Calculated properties

According to optB88-vdW, Cu6Ag2Ge (Imm2) (remark: doubtful: it includes the strain energy of another functional's geometry) has an excess enthalpy over a mechanical mixture of I4/mmm Cu8Ge and I4/mmm Ag8Ge of 60.62 meV atom⁻¹.